Simulation summary

Cs2TlCl5 in I4mm, #107, ε_[110] = -1.5%, uniaxial by HLE16 → hole mass (harmonic mean over directions) 3.593 m_e
Ti3Pt2NiGe3 in P3m1, #156 by r2SCAN-L → hole mass (harmonic mean over directions) 0.812 m_e
In6GaAlN8 in P3m1, -1.2% biaxial strain in the (0001) plane by r2SCAN → hole mass (harmonic mean over directions) 0.251 m_e, energy relative to the unstrained cell 4.170 meV/atom, mean in-plane stress, positive in tension -3.756 GPa
BaSrHfS4 in Cmmm, +1% biaxial strain in the (001) plane, other dimensions held by HSE06 (remark: doubtful) → hole mass (harmonic mean over directions) 0.838 m_e
AlAsSe in P21/m, #11 by rev-vdW-DF2 → hole mass (harmonic mean over directions) 0.668 m_e, shear modulus (Hill average) 11.49 GPa, Young's modulus (Hill average) 29.06 GPa, Poisson's ratio (Hill average) 0.265
BeCd3S4 in I-42m, #121, ε_[110] = +2%, uniaxial by TASK → hole mass (harmonic mean over directions) 0.533 m_e
BeHg3S4 in P-43m, #215, (001) biaxial strain, ε∥ = +2.4%, ε⊥ = 0 by PBEsol (remark: doubtful) → hole mass (harmonic mean over directions) 0.916 m_e
C4H12Br6O4Ta2 in P-1, #2, biaxial ε∥ = -1.5%, (001) plane by r2SCAN+D3(BJ) (remark: doubtful) → hole mass (harmonic mean over directions) 4.457 m_e
tetragonal tungsten(VI) oxide in P4/ncc, #130 by WC (remark: doubtful: the cell's symmetry or starting geometry may have kept it from a lower structure) → hole mass (harmonic mean over directions) 1.516 m_e
Rb2TeCl4Br2 in I4/mmm, #139, +1.6% [110] uniaxial strain, lateral dimensions fixed by PBEsol → hole mass (harmonic mean over directions) 1.249 m_e, energy relative to the unstrained cell -0.046 meV/atom, uniaxial stress, positive in tension 0.309 GPa
C6H4BrNO in P21, #4, pressurized to 8 GPa by rVV10 → hole mass (harmonic mean over directions) 2.074 m_e
ScIn2BN4 in R3m, #160 by r2SCAN → hole mass (harmonic mean over directions) 0.512 m_e
GaAl4BP6 in Cm, #8 by optB88-vdW → hole mass (harmonic mean over directions) 0.389 m_e
Ga4TeSeS2, two-dimensional crystal, uniaxial Δa/a0 = +1.5%, with a the shortest lattice vector by MS2 → hole mass (harmonic mean over directions) 0.236 m_e
SrMg2O3 in Immm by r2SCAN → hole mass (harmonic mean over directions) 0.922 m_e
SnSi3O8 in C2, #5 by PBEsol → hole mass (harmonic mean over directions) 3.481 m_e